{"compound": "hexagonal SiSn", "space_group": "P63mc", "method": "AM05", "calculated band gap E_g [eV]": 0.4}